compound  symmetry  system  method  remark  result  observed
Ag2AlTe3  Cc  -  DFT-PBEsol  -  lattice constant a 7.621 Å; lattice parameter b 13.27 Å; c lattice constant 7.503 Å  -
KCrO2  P63/mmc  -  DFT-PBEsol  not the ground state  lattice constant a 3.050 Å; c lattice constant 11.70 Å  -
Mg2Pt6B  Fm-3m  Ag substituting for Mg, 1 in 8  DFT-r2SCAN  -  lattice constant a 8.090 Å; ⟨d_NN⟩ (dopant site, 12-fold coordination) 2.887 Å; relative change in volume per atom 0.300 %  -
chalcopyrite magnesium germanium phosphide  -  point defect Ag_Mg, 1 out of 10  DFT-r2SCAN  -  lattice constant a 5.777 Å; c lattice constant 10.52 Å; ⟨d_NN⟩ (dopant site, 4-fold coordination) 2.495 Å; relative change in volume per atom -0.463 %  -
Ca2Ir4ZnSi3  P-4m2  As substituting for Si (4-fold site), 1 in 9  DFT-r2SCAN  -  lattice constant a 4.144 Å; c lattice constant 9.924 Å; ⟨d_NN⟩ (dopant site, 4-fold coordination) 2.539 Å; relative change in volume per atom 0.547 %  -
CaCuO2  P4/mmm  -  DFT-r2SCAN  -  lattice constant a 3.843 Å; c lattice constant 3.171 Å  a = 3.85, c = 3.16 Å (tetragonal)
Ba2Ge2MgO7  P-421m  -  DFT-r2SCAN  -  lattice constant a 8.389 Å; c lattice constant 5.561 Å  -
Al4V5  I4/mmm  point defect Ta_V (next to 6 Al and 6 V), 1 out of 15  DFT-r2SCAN  -  lattice constant a 8.703 Å; c lattice constant 3.402 Å; ⟨d_NN⟩ (dopant site, 12-fold coordination) 2.761 Å; relative change in volume per atom 1.522 %  -